According to DFT-PBEsol, tetragonal CdSnS2 (P4/mmm, No. 123) has a unit cell dimension a of 3.930 Å, a c-axis lattice parameter of 5.551 Å, a volumetric mass density of 5.717 g/cc, a mean nearest-neighbor separation of 2.776 Å and a shortest interatomic contact of 2.776 Å.